Crystal	Space group	Theory	Result
Au4Zn2In	Cmcm	r2SCAN	⟨q$_{Bader}$⟩(Au) -0.52 e; ⟨q$_{Bader}$⟩(Zn) 0.62 e; ⟨q$_{Bader}$⟩(In) 0.86 e
Heusler AlZrCu$_2$	-	r2SCAN	⟨q$_{Bader}$⟩(Cu) -1.16 e; ⟨q$_{Bader}$⟩(Zr) 1.46 e; ⟨q$_{Bader}$⟩(Al) 0.85 e